Simulation summary

Crystal, System, Method, Remark, "Molecular E_ads, negative for exothermic adsorption [eV]"
a-HfO2 slab with 6.7 surface OH per nm², "Hf(NO3)4 adsorbed on a full inhibitor layer of (dimethylamino)trimethylsilane (bound by SiMe3(NMe2) + H* → SiC3H9* + C2H7N; 2.5 per nm²), less one molecule per cell,, lateral cell area: 1.19 nm²", HSE06-D3(BJ)//r²SCAN+rVV10, not checked against measurements; one patch of a glass that a learned potential made, -2.02